Calculated properties

crystal	symmetry	system	functional	density of states N(E) averaged over approximately E_F ± 0.4 eV [states/eV per atom]
SrCa3Rh	P-1	-	r2SCAN meta-GGA	0.656
PdAuSn4	P4/mmm	Cd substituting for Sn, 25% Cd	OFR2	0.359
ZrCoSi	Pnma	-	DFT-LDA	0.721
Ag1 Au1 Ba1 Mg1	R3m, rhombohedral	-	rMS-RPBEl	0.481
Pd2 Y3	R-3, rhombohedral	Hf_Y (10-fold site), 1/18 substitution	r2SCAN meta-GGA	0.948
Sr2PdZn	R3m	neutral Zn interstitial, 28-atom cell	r2SCAN meta-GGA	0.613
Al3 Pt2	P-3m1, trigonal	Mo_Pt, 1/18 substitution	rev-vdW-DF2	0.284
Ba2Ti5O9	P4/mmm	neutral O vacancy (site 3 of 4), 32-atom cell	HSE06 hybrid DFT	0.237